Computed values

crystal	system	functional	remark	result
Ru(0001), with a full layer of H in fcc hollows	reaction MoOCl4 → MoOCl3* + Cl*, 1.01 nm² cell	r2SCAN+rVV10	this method missed its lab check on barriers; the saddle may be that of another motion	transition-state energy relative to the separated reactants -0.46 eV
methylated a-SiO2 (SiOCH model) with 2.8 Si-CH3 and 1.4 OH per nm²	reaction CoCp(CO)2 → Co(C5H5)(CO)* + CO (CoCp(CO)2 = dicarbonyl(cyclopentadienyl)cobalt) at a full inhibitor layer of acetic acid (bound by AcOH + OH* → C2H3O2* + H2O; 0.7 per nm²), 1.45 nm² surface unit cell	r2SCAN+rVV10	not checked against measurements; one patch of a glass that a learned potential made; the slab may have a lower form	transition-state energy relative to the separated reactants 1.45 eV; surface reaction barrier starting from the adsorbed state 2.17 eV; transition-state destabilization by the inhibitor (positive if raised), inhibited minus uninhibited surface at their respective best sites 0.23 eV; E(adsorbed products) − E(separated reactants) 1.39 eV; reaction energy between isolated reactants and isolated products 1.62 eV
wurtzite CoO(0001) with 5.7 bridging OH per nm² (a model of cobalt's native oxide)	reaction Ru(tmm)(CO)3 → Ru(tmm)(CO)2* + CO (Ru(tmm)(CO)3 = tricarbonyl(trimethylenemethane)ruthenium) at a full inhibitor layer of butanethiol (bound by BuSH + OH* → C4H9S* + H2O; 5.7 per nm²), 1.40 nm² cell	optB88-vdW//r2SCAN+rVV10	not checked against measurements; a structure isn't fully relaxed; from a constrained structure, not a true saddle; this method nearly closes the oxide's gap	transition-state energy relative to the separated reactants 7.18 eV; surface reaction barrier starting from the adsorbed state 7.68 eV; transition-state destabilization by the inhibitor (positive if raised), inhibited minus uninhibited surface at their respective best sites 6.55 eV
amorphous HfO2 with 6.7×10¹⁴ OH/cm²	reaction [C6H6N]* + ZrCl4 → Cl* + [C6H6N]ZrCl3 at a full inhibitor layer of aniline (bound by aniline + OH* → C6H6N* + H2O; 4.2 per nm²), less one molecule per cell,, 1.19 nm² surface unit cell	optB88-vdW//r2SCAN+rVV10	not checked against measurements; from a constrained structure, not a true saddle; one patch of a glass that a learned potential made; the constraint may raise the top; the products lie above the transition state	transition-state energy relative to the separated reactants -0.43 eV
amorphous Al2O3 with 7.2×10¹⁴ OH/cm²	reaction O-H* + WCl5 → O-WCl4* + HCl at a full inhibitor layer of bis(dimethylamino)dimethylsilane (bound by SiMe2(NMe2)2 + H* → SiC4H12N* + C2H7N; 1.8 per nm²), 1.11 nm² surface unit cell	r2SCAN+rVV10	not checked against measurements; one patch of a glass that a learned potential made; the slab has a lower form; the top may be a constrained point on the way into the layer	transition-state energy relative to the separated reactants -0.36 eV; transition-state destabilization by the inhibitor (positive if raised), inhibited minus uninhibited surface at their respective best sites 1.04 eV
hydroxylated (-111) surface of monoclinic ZrO2, with 4.5 bridging OH groups per nm²	reaction Ru(tmm)(CO)3 → Ru(tmm)(CO)2* + CO (Ru(tmm)(CO)3 = tricarbonyl(trimethylenemethane)ruthenium) at a full inhibitor layer of ethanol (bound by EtOH + OH* → C2H5O* + H2O; 4.5 per nm²), 1.33 nm² surface unit cell	rev-vdW-DF2//r2SCAN+rVV10	not checked against measurements; a higher saddle may lie on the way; from a constrained structure, not a true saddle; the constraint may raise the top	transition-state energy relative to the separated reactants 3.09 eV; surface reaction barrier starting from the adsorbed state 3.47 eV; transition-state destabilization by the inhibitor (positive if raised), inhibited minus uninhibited surface at their respective best sites 2.17 eV
pristine Cu(111)	reaction [C4H9S]* + TiBr4 → Br* + [C4H9S]TiBr3 at a full inhibitor layer of butanethiol (bound by BuSH → C4H9S* + ½ H2; 6.1 per nm²), less one molecule per cell,, 1.48 nm² surface unit cell	rev-vdW-DF2//r2SCAN+rVV10	not checked against measurements; the top may be a constrained point on the way into the layer	transition-state energy relative to the separated reactants 0.68 eV
pristine Mo(110)	reaction MoF6 → MoF4* + F* + F* at a full inhibitor layer of butanethiol (bound by BuSH → C4H9S* + ½ H2; 5.9 per nm²), less one molecule per cell,, 1.54 nm² surface unit cell	r2SCAN+rVV10	not checked against measurements; from a constrained structure, not a true saddle; the inhibitors move aside, over an unknown barrier	transition-state energy relative to the separated reactants -2.74 eV
bare cubic TaN(100), distorted	reaction [C4H9O3P]H* + HfCl4 → [C4H9O3P]HfCl3* + HCl at a full inhibitor layer of butylphosphonic acid (bound by BuPO3H2 → PC4H10O3* + ½ H2; 5.2 per nm²), less one molecule per cell,, 1.54 nm² cell	r2SCAN+rVV10	not checked against measurements; from a constrained structure, not a true saddle; its electronic state is in doubt; the ideal slab's distortion is peculiar to this cell; the reference layer relaxed to a lower form	transition-state energy relative to the separated reactants 1.37 eV; surface reaction barrier starting from the adsorbed state 1.89 eV
Si(100)-2×1 fully covered by H–Si–Si–NH2 dimers with the same orientation along the row	reaction Si-H* + Ru(EtCp)2 → Si-Ru(EtCp)* + EtCpH (Ru(EtCp)2 = bis(ethylcyclopentadienyl)ruthenium) at a full inhibitor layer of butanethiol (bound by BuSH + NH2* → C4H9S* + NH3; 3.4 per nm²), 1.18 nm² surface unit cell	rev-vdW-DF2//r2SCAN+rVV10	not checked against measurements	transition-state energy relative to the separated reactants 1.84 eV; surface reaction barrier starting from the adsorbed state 2.45 eV; E(adsorbed products) − E(separated reactants) 1.67 eV; reaction energy between isolated reactants and isolated products 1.15 eV
pristine W(110)	reaction MoCl5 → MoCl4* + Cl* at a full inhibitor layer of phenylphosphonic acid (bound by PhPO3H2 → PC6H6O3* + ½ H2; 2.0 per nm²), 1.48 nm² surface unit cell	rev-vdW-DF2//r2SCAN+rVV10	not checked against measurements; from a constrained structure, not a true saddle	transition-state energy relative to the separated reactants 0.39 eV; transition-state destabilization by the inhibitor (positive if raised), inhibited minus uninhibited surface at their respective best sites 6.53 eV
bare TiN(100) surface	reaction [C4H10O3P]* + Mo(CO)6 → [C4H10O3P]Mo(CO)5* + CO at a full inhibitor layer of butylphosphonic acid (bound by BuPO3H2 → PC4H10O3* + ½ H2; 5.6 per nm²), 1.78 nm² surface unit cell	rev-vdW-DF2//r2SCAN+rVV10	not checked against measurements; from a constrained structure, not a true saddle	transition-state energy relative to the separated reactants 7.41 eV; surface reaction barrier starting from the adsorbed state 7.64 eV
hydroxylated rutile SnO2(110) carrying 4.7 terminal OH per nm² and 4.7 bridging OH per nm²	reaction O-[C3H9Si]* + Ru(EtCp)2 → O-Ru(EtCp)* + [C3H9Si]EtCp (Ru(EtCp)2 = bis(ethylcyclopentadienyl)ruthenium) at a full inhibitor layer of (dimethylamino)trimethylsilane (bound by SiMe3(NMe2) + H* → SiC3H9* + C2H7N; 2.3 per nm²), 1.29 nm² surface unit cell	rev-vdW-DF2//r2SCAN+rVV10	not checked against measurements; from a constrained structure, not a true saddle; sensitive to the slab's thickness	transition-state energy relative to the separated reactants 5.25 eV; surface reaction barrier starting from the adsorbed state 5.72 eV
pristine Pt(111)	reaction [C4H9S]* + MoCl5 → Cl* + [C4H9S]MoCl4 at a full inhibitor layer of butanethiol (bound by BuSH → C4H9S* + ½ H2; 5.4 per nm²), 1.67 nm² surface unit cell	rev-vdW-DF2//r2SCAN+rVV10	not checked against measurements; a lower path may exist; the top may be a constrained point on the way into the layer	transition-state energy relative to the separated reactants 1.24 eV
β-phase Si3N4 (0001) facet with areal densities [Cl] = 6.0 nm⁻² and [NH] = 6.0 nm⁻²	reaction Cl* + MoF6 → F* + MoF5Cl, 1.50 nm² surface unit cell	HSE06-D3(BJ)//r2SCAN+rVV10 with a ωB97M-V cluster correction	r2SCAN+rVV10 missed its lab check on barriers	transition-state energy relative to the separated reactants 1.54 eV
clean (111) face of CoSi2 exposing a Si-Co-Si triple layer	reaction [C6H6N]* + Ru(tmm)(CO)3 → [C6H6N]Ru(tmm)(CO)2* + CO (Ru(tmm)(CO)3 = tricarbonyl(trimethylenemethane)ruthenium) at a full inhibitor layer of aniline (bound by aniline → C6H6N* + H*; 3.6 per nm²), less one molecule per cell,, 1.10 nm² surface unit cell	rev-vdW-DF2//r2SCAN+rVV10	not checked against measurements; a lower path may exist; from a constrained structure, not a true saddle	transition-state energy relative to the separated reactants 1.75 eV